Computed values

Formula & Space group & Case & Method & Dilatation ΔV/V [%] \\
\hline
B2NP & P-4m2 & 4 GPa & HSE06 & -1.598 \\
alpha-B & R-3m & at 10 GPa & r2SCAN & -4.202 \\
tetragonal ZrO2 & - & 5 GPa & r2SCAN & -2.514 \\
CoAuIn3 & P3m1 & 6 GPa & r2SCAN & -4.998 \\
BeCdO2 & I-42d & at 6 GPa & r2SCAN & -3.829 \\
AgCd2InS4 & I-42m & 6 GPa & HSE06 & -8.175 \\
GaAl2As2Sb & I-4m2 & at 6 GPa & r2SCAN & -7.330 \\
IrSF & P3m1 & 4 GPa & HSE06+D3 & -8.094 \\
InGa3P3Sb & P3m1 & 3 GPa & r2SCAN & -3.860 \\
As2Se3 & P-3m1 & 1 GPa & HSE06+D3 & -3.051 \\
10H-SiC & P3m1 & 8 GPa & r2SCAN & -3.244 \\
In3Al2P3As2 & R3m & 3 GPa & HSE06 & -3.791 \\